First-principles data

[rVV10] TiMo3S6Te2 (P3m1): bulk modulus B = 50 GPa
[PET-OMat-S (machine-learned potential)] SnAgTi₆ (P6̄m2, #187): bulk modulus B = 113 GPa
[PET-MAD-S 1.6 (machine-learned potential)] LiBeSb (P4/nmm): bulk modulus B = 52 GPa
[HSE12s] Ag₂ScYS₄ (Cmm2, #35): bulk modulus B = 73 GPa
[PBEsol] BaLi₄As₂ (R3̄m, #166): bulk modulus B = 38 GPa
[PBEsol] CuPtZr₆ (Pm3̄, #200): bulk modulus B = 125 GPa
[rVV10] LiC₂N₃ (Cmcm, #63): bulk modulus B = 35 GPa
[PBEsol] Ag₂SrBaP₂ (P3̄m1, #164): bulk modulus B = 61 GPa
[PBEsol] Sn₂CdPbSe₄ (C2/m, #12): bulk modulus B = 56 GPa
[HSE06] CuLiC₂ (P4/mmm, #123): bulk modulus B = 52 GPa
[PET-OMAD-S (machine-learned potential)] B₃Al₄P₃As₄ (R3m, #160): bulk modulus B = 91 GPa
[PBEsol] Sn₃InAg₂ (Fmm2, #42): bulk modulus B = 68 GPa
[PET-OMat-S+D3(BJ) (machine-learned potential)] Sb4Te4I3Cl (Cm): bulk modulus B = 21 GPa
[PBEsol] SnCuPdAu (I4̄m2, #119): bulk modulus B = 149 GPa
[HSE06] Ru₂MoW (Pmmm, #47): bulk modulus B = 328 GPa
[PBEsol] HfPdAgZn (F-43m): bulk modulus B = 149 GPa
[PET-OMAD-S (machine-learned potential)] Sn₂Si₃C₄Ge (R3m, #160): bulk modulus B = 135 GPa
[PBEsol] SnGeSiO₆ (P312, #149): bulk modulus B = 229 GPa
[HSE06] RhIr₂Fe (I4̄m2, #119): bulk modulus B = 295 GPa
[PBEsol] BaSrLaRuO6 (R3) (remark: not the ground state): bulk modulus B = 128 GPa
[PBEsol] Ni₃Ti₂ZrSi₃ (P3m1, #156): bulk modulus B = 166 GPa
[PBEsol] MgCdZn2Te4 (R3m): bulk modulus B = 43 GPa
[HSE06+D3(BJ)] Ti2SnSe6 (P-3m1): bulk modulus B = 45 GPa
[PET-OMat-S (machine-learned potential)] Zn₆SeTe₅ (P3m1, #156): bulk modulus B = 44 GPa
[PET-MAD-S 1.6+D3(BJ) (machine-learned potential)] In2Ga2STe3 (Pm): bulk modulus B = 24 GPa
[r2SCAN] Zr2V2SnGe (Imma): bulk modulus B = 140 GPa
[PBEsol] CdMgSi₂Sb₂As₂ (C2, #5): bulk modulus B = 55 GPa
[GFN1-xTB (tight binding)] Ti4N3 (Cmmm): bulk modulus B = 216 GPa
[PBEsol] AlMg₃B₈ (P6/mmm, #191): bulk modulus B = 163 GPa
[PBEsol] Zn2SeTe (R-3m): bulk modulus B = 72 GPa
[Stillinger-Weber (force field)] HgZn4S4Te (R3m): bulk modulus B = 99 GPa
[PET-MAD-S 1.6 (machine-learned potential)] CdNa₂GeSe₄ (I4̄, #82): bulk modulus B = 28 GPa